First-principles data

At the r2SCAN+rVV10 level, the band of the bend of H bonded to Ge and Si (the higher in wavenumber of 2 such; one mode per cell) at the reacting site after the step H* + H* → H2(g) (with both atoms from the first of two neighbouring top atoms that aren't dimerised (SiH-H and GeH-H); each site atom also has an outer H) on H:Si(001)-2×1 (in-plane cell area of 2.4 nm²) (remark: the product may have lower forms) shows a share of the named motion in the band of 75 %.
At the r2SCAN+rVV10 level, the band of the symmetric Si-N stretch of N bonded to two C and Si (one mode per cell) at the reacting site after the step O-H* + SiMe2(NMe2)2 → O-SiMe(NMe2)2* + CH4 on OH-terminated α-cristobalite SiO₂(101) with 4.9 single Si-OH groups per nm² (in-plane cell area of 1.6 nm²) (remark: the product may have lower forms; less sure, as it couples to atoms that were held) shows a share of the named motion in the band of 29 %.
At the r2SCAN+rVV10 level, the band of the bend of OH bonded to two Hf (mixed with the Hf-O stretch of OH bonded to two Hf; the 2nd highest in wavenumber of 3 such; one mode per cell) at the reacting site before the step O-HfCl3* + H2O → O-HfCl2(OH)* + HCl (earlier: HfCl4 binds at O-H and loses Cl as HCl) on (1̄11) facet of monoclinic HfO₂ hydroxylated to 2.3 terminal and 2.3 bridging OH sites per nm² (in-plane cell area of 1.3 nm²) (remark: less sure, as it couples to atoms that were held) shows a share of the named motion in the band of 50 %.